| compound | symmetry | system | functional | remark | result | experiment |
|---|---|---|---|---|---|---|
| indium oxide In2O3 | Pbcn | +3% biaxial strain parallel to (010) | PBEsol | - | E_strain 17.95 meV per atom; ⟨σ∥⟩ (tension positive) 7.437 GPa | - |
| intermetallic Ni3Ag | Pm-3m | - | rVV10 | - | bulk modulus 158 GPa | - |
| niobium rhodium bismuth antimonide Nb4Rh4BiSb3 | P-43m | - | HSE06 | - | mean atomic volume 19.8 Å^3/atom | - |
| sodium gallium lead oxide NaGaPbO4 | I-4 | - | PBEsol | - | mean atomic volume 16.6 Å^3/atom | - |
| ordered Zr0.5Ti0.5Mn2 | F-43m | - | PET-OMat-S (machine-learned potential) | - | E_f -0.26 eV per atom | - |
| ordered Ge0.375Si0.625 | P-4m2 | +2.4% biaxial strain parallel to (110) | r2SCAN | - | E_strain 11.97 meV per atom; ⟨σ∥⟩ (tension positive) 3.761 GPa | - |
| ScVO4 | Cmcm | - | HSE06 | - | E_f -3.03 eV per atom | - |
| intermetallic Sr3ZnIn2 | P4/mmm | - | SG4 | - | mean atomic volume 31.0 Å^3/atom | - |
| intermetallic Ta5Cr | P4/mmm | - | HSE06 | - | theoretical Eg 0.00 eV | - |
| LaSi2TaO8 | I-4 | - | PBEsol | without LO-TO splitting | highest phonon wavenumber at q = 0 (without LO–TO splitting) 842 cm^-1 | - |
| AlInCu2Pd2Ti2 | P-4m2 | - | r2SCAN | - | mass density 8.010 g/cm^3; mean nearest-neighbour distance 2.653 Å; unit-cell parameter a 4.348 Å; length of lattice vector c 6.332 Å; average distance from the Cu site to its 13 nearest neighbors 2.827 Å | - |
| intermetallic V3W5 | Im-3m | -0.75% biaxial strain parallel to (110) | r2SCAN | - | lowest q = 0 optical phonon frequency ν_opt (minus sign if imaginary) 151.6 cm^-1 | - |
| ordered PtSe1.2Te0.8 | P3m1 | +0.75% uniaxial strain parallel to [11-20] | rVV10 | - | mean density of states in a window of roughly ±0.4 eV centred on EF 0.369 states/eV per atom; E_strain 0.430 meV per atom; stress along the uniaxial loading direction (positive for tension) 0.782 GPa | - |
| Ba2ZrSnN4 | I-4 | - | PBEsol | - | bulk modulus 82 GPa | - |
| GeSi5 | Imm2 | at 6 GPa | HSE06 | - | theoretical Eg 1.02 eV | - |
| intermetallic Zr6WPt | I4/mmm | -1.6% uniaxial strain parallel to [110] | r2SCAN | - | strain averaged over the two transverse directions 0.551 % | - |
| PbCdSTe | Pmm2 | - | PBEsol+D3(BJ) | doubtful: it includes the strain energy of another functional's geometry | E_f -0.34 eV per atom | - |
| intermetallic ZrFe5 | F-43m | - | PBEsol | - | E_f -0.14 eV per atom | - |
| intermetallic RuAl3 | P4/nmm | - | r2SCAN | - | mean density of states in a window of roughly ±0.2 eV centred on EF 0.492 states/eV per atom | - |
| Mg4Rb2KCsP4 | I4mm | +1% biaxial strain parallel to (100) | evGW@r²SCAN | - | theoretical Eg^dir 2.861 eV | - |
| Zr2P2TeSe | Imm2 | - | BEEF-vdW | - | theoretical Eg 0.00 eV | - |
| ZrMoSe3Te | P3m1 | - | HSE06 | - | theoretical Eg 0.00 eV | - |
| Cs2GeF2Cl4 | I4/mmm | - | r²SCAN+D3(BJ)-ATM | doubtful: it includes the strain energy of another functional's geometry | E_f -2.13 eV per atom | - |
| zinc blende MgSe | - | - | r2SCAN | - | mass density 3.261 g/cm^3; mean nearest-neighbour distance 2.575 Å; unit-cell parameter a 5.947 Å; shortest Mg–X distance (X any atom) 2.575 Å | MgSe (phase not stated): density 4.21 g/cm³ |